{"compound": "Sc8PdAu2", "space_group": "C2/m, No. 12", "method": "r2SCAN meta-GGA", "principal EFG component V_zz at the Au site [×10²¹ V/m²]": -18.6, "(V_xx − V_yy)/V_zz at the Au site": 0.33}
{"compound": "Ca2CoIr", "space_group": "R3m", "method": "r2SCAN+rVV10", "principal EFG component V_zz at the Ir site [×10²¹ V/m²]": 5.95, "(V_xx − V_yy)/V_zz at the Ir site": 0.00}
{"compound": "V2Pd5Au", "space_group": "Pbam, No. 55", "method": "r2SCAN meta-GGA", "principal EFG component V_zz at the Au site [×10²¹ V/m²]": -11.7, "(V_xx − V_yy)/V_zz at the Au site": 0.01}
{"compound": "Au2SbTe2", "space_group": "P-3m1, No. 164", "method": "r2SCAN+rVV10", "principal EFG component V_zz at the Au site [×10²¹ V/m²]": 6.06, "(V_xx − V_yy)/V_zz at the Au site": 0.00, "magnitude of C_Q(Au) [MHz]": 80.2, "highest zero-field quadrupole resonance frequency of the Au nuclei [MHz]": 40.1}
{"compound": "CH2HgN5", "space_group": "P2_1/c, No. 14", "method": "r2SCAN+rVV10", "principal EFG component V_zz at the Hg site [×10²¹ V/m²]": -53.9, "(V_xx − V_yy)/V_zz at the Hg site": 0.65, "magnitude of C_Q(Hg) [MHz]": 504, "highest zero-field quadrupole resonance frequency of the Hg nuclei [MHz]": 269, "principal EFG component V_zz at the C site [×10²¹ V/m²]": 1.72}
{"compound": "IrPt3Sn4", "space_group": "P2/m", "method": "r2SCAN meta-GGA", "principal EFG component V_zz at the Ir site [×10²¹ V/m²]": -20.2, "(V_xx − V_yy)/V_zz at the Ir site": 0.21, "magnitude of C_Q(Ir) [MHz]": 399, "highest zero-field quadrupole resonance frequency of the Ir nuclei [MHz]": 201}
{"compound": "Y7Au2S2", "space_group": "Imm2, No. 44", "method": "r2SCAN meta-GGA", "principal EFG component V_zz at the Au site [×10²¹ V/m²]": -20.2, "(V_xx − V_yy)/V_zz at the Au site": 0.84, "magnitude of C_Q(Au) [MHz]": 267, "highest zero-field quadrupole resonance frequency of the Au nuclei [MHz]": 148}
{"compound": "Sr8AuBi5", "space_group": "I-4, No. 82", "method": "r2SCAN+rVV10", "principal EFG component V_zz at the Au site [×10²¹ V/m²]": -3.82, "(V_xx − V_yy)/V_zz at the Au site": 0.00, "magnitude of C_Q(Au) [MHz]": 50.6, "highest zero-field quadrupole resonance frequency of the Au nuclei [MHz]": 25.3}
{"compound": "YAlIrO6", "space_group": "P-31c, No. 163", "method": "r2SCAN meta-GGA", "principal EFG component V_zz at the Ir site [×10²¹ V/m²]": 5.24, "(V_xx − V_yy)/V_zz at the Ir site": 0.18, "magnitude of C_Q(Ir) [MHz]": 103, "highest zero-field quadrupole resonance frequency of the Ir nuclei [MHz]": 52.0}
{"compound": "SrTaIr2Al", "space_group": "I-4m2", "method": "r2SCAN meta-GGA", "principal EFG component V_zz at the Ir site [×10²¹ V/m²]": -21.9, "(V_xx − V_yy)/V_zz at the Ir site": 0.70, "magnitude of C_Q(Ir) [MHz]": 431, "highest zero-field quadrupole resonance frequency of the Ir nuclei [MHz]": 233}
{"compound": "Au2MnAl", "space_group": "P4/mmm, No. 123", "method": "r2SCAN meta-GGA", "principal EFG component V_zz at the Au site [×10²¹ V/m²]": -9.44, "(V_xx − V_yy)/V_zz at the Au site": 0.74, "magnitude of C_Q(Au) [MHz]": 125, "highest zero-field quadrupole resonance frequency of the Au nuclei [MHz]": 67.8}
{"compound": "LiYb2Pt2", "space_group": "Immm, No. 71", "method": "r2SCAN meta-GGA", "principal EFG component V_zz at the Pt site [×10²¹ V/m²]": -37.0, "(V_xx − V_yy)/V_zz at the Pt site": 0.06}
{"compound": "Li4Pt", "space_group": "I4/m, No. 87", "method": "r2SCAN meta-GGA", "principal EFG component V_zz at the Pt site [×10²¹ V/m²]": 2.64, "(V_xx − V_yy)/V_zz at the Pt site": 0.00}
{"compound": "SrAu2F8", "space_group": "Pnnm", "method": "r2SCAN meta-GGA", "principal EFG component V_zz at the Au site [×10²¹ V/m²]": -18.8, "(V_xx − V_yy)/V_zz at the Au site": 0.23}
{"compound": "Ca2PtZn2", "space_group": "C2/c, No. 15", "method": "r2SCAN meta-GGA", "principal EFG component V_zz at the Pt site [×10²¹ V/m²]": 3.33, "(V_xx − V_yy)/V_zz at the Pt site": 0.93}
{"compound": "ScMnPt2", "space_group": "I4/mmm, No. 139", "method": "r2SCAN meta-GGA", "principal EFG component V_zz at the Pt site [×10²¹ V/m²]": 7.31, "(V_xx − V_yy)/V_zz at the Pt site": 0.00}
{"compound": "Y4AuAsTe2", "space_group": "P2/m, No. 10", "method": "r2SCAN+rVV10", "principal EFG component V_zz at the Au site [×10²¹ V/m²]": -20.4, "(V_xx − V_yy)/V_zz at the Au site": 0.76, "magnitude of C_Q(Au) [MHz]": 270, "highest zero-field quadrupole resonance frequency of the Au nuclei [MHz]": 147}
{"compound": "ScHfAu", "space_group": "C2/m, No. 12", "method": "r2SCAN meta-GGA", "principal EFG component V_zz at the Hf site [×10²¹ V/m²]": 15.3}
{"compound": "Th2CuAuAl6", "space_group": "P4mm, No. 99", "method": "r2SCAN meta-GGA", "principal EFG component V_zz at the Au site [×10²¹ V/m²]": 6.51, "(V_xx − V_yy)/V_zz at the Au site": 0.00}
{"compound": "Nb2Ir2GaBi", "space_group": "I-42d, No. 122", "method": "r2SCAN meta-GGA", "principal EFG component V_zz at the Ir site [×10²¹ V/m²]": -16.9, "(V_xx − V_yy)/V_zz at the Ir site": 0.77}
{"compound": "Ba2Au2Zn3", "space_group": "C2/m, No. 12", "method": "r2SCAN meta-GGA", "principal EFG component V_zz at the Au site [×10²¹ V/m²]": 24.2, "(V_xx − V_yy)/V_zz at the Au site": 0.27}
{"compound": "Ca5Pd2Au", "space_group": "I4/mcm, No. 140", "method": "r2SCAN meta-GGA", "principal EFG component V_zz at the Au site [×10²¹ V/m²]": -13.7, "(V_xx − V_yy)/V_zz at the Au site": 0.00}
{"compound": "Y2AuB2", "space_group": "Cmmm, No. 65", "method": "r2SCAN meta-GGA", "principal EFG component V_zz at the Au site [×10²¹ V/m²]": 4.20, "(V_xx − V_yy)/V_zz at the Au site": 0.64, "magnitude of C_Q(Au) [MHz]": 55.5, "highest zero-field quadrupole resonance frequency of the Au nuclei [MHz]": 29.6}
{"compound": "Y2ScAuO", "space_group": "P4/mmm, No. 123", "method": "r2SCAN meta-GGA", "principal EFG component V_zz at the Au site [×10²¹ V/m²]": 7.42, "(V_xx − V_yy)/V_zz at the Au site": 0.00, "magnitude of C_Q(Au) [MHz]": 98.1, "highest zero-field quadrupole resonance frequency of the Au nuclei [MHz]": 49.1}
{"compound": "La2Ir", "space_group": "P4_2/mnm, No. 136", "method": "r2SCAN meta-GGA", "principal EFG component V_zz at the La site [×10²¹ V/m²]": 6.17, "magnitude of C_Q(La) [MHz]": 30.7, "highest zero-field quadrupole resonance frequency of the La nuclei [MHz]": 6.41, "principal EFG component V_zz at the Ir site [×10²¹ V/m²]": -17.6, "(V_xx − V_yy)/V_zz at the Ir site": 0.75}
{"compound": "La6RuIr2Cl3", "space_group": "C2/m, No. 12", "method": "r2SCAN+rVV10", "principal EFG component V_zz at the Ir site [×10²¹ V/m²]": -22.0, "(V_xx − V_yy)/V_zz at the Ir site": 0.06}
{"compound": "CaPt2Si", "space_group": "Pnma, No. 62", "method": "r2SCAN meta-GGA", "principal EFG component V_zz at the Pt site [×10²¹ V/m²]": -20.3, "(V_xx − V_yy)/V_zz at the Pt site": 0.93}
{"compound": "CoIr5", "space_group": "P-62m", "method": "r2SCAN meta-GGA", "principal EFG component V_zz at the Co site [×10²¹ V/m²]": -0.64, "(V_xx − V_yy)/V_zz at the Co site": 0.31, "magnitude of C_Q(Co) [MHz]": 6.51, "highest zero-field quadrupole resonance frequency of the Co nuclei [MHz]": 1.38}
{"compound": "Ni5Pt2Ga2", "space_group": "C2/m, No. 12", "method": "r2SCAN meta-GGA", "principal EFG component V_zz at the Pt site [×10²¹ V/m²]": 10.9, "(V_xx − V_yy)/V_zz at the Pt site": 0.54}
{"compound": "BaPtAg2", "space_group": "R3m, No. 160", "method": "r2SCAN meta-GGA", "principal EFG component V_zz at the Pt site [×10²¹ V/m²]": 24.9, "(V_xx − V_yy)/V_zz at the Pt site": 0.00}
{"compound": "PtGe2 (platinum digermanide)", "space_group": "P-1, No. 2", "method": "r2SCAN meta-GGA", "principal EFG component V_zz at the Pt site [×10²¹ V/m²]": -8.24, "(V_xx − V_yy)/V_zz at the Pt site": 0.86}
{"compound": "LiPt2CdH", "space_group": "P4/mmm", "method": "r2SCAN meta-GGA", "principal EFG component V_zz at the Pt site [×10²¹ V/m²]": 22.5, "(V_xx − V_yy)/V_zz at the Pt site": 0.48}